DFT results

[PBEsol] Cr (Pm-3n), (111) surface, 4.2 Å film (remark: doubtful): vacuum work function = 3.85 eV [lab value: Cr (phase not stated): work function = 4.5 eV (typical literature value)]
[v2-sregTM] BaYPt2P2 (P-3m1), (11-20) surface, 8.2 Å film: vacuum work function = 3.66 eV
[r²SCAN] D019 WIr3 (P63/mmc), (0001) surface, 4.4 Å film: vacuum work function = 5.26 eV
[HSE06] (100)-oriented CoNiZr₄ surface (I422), 9.5 Å film: vacuum work function = 2.71 eV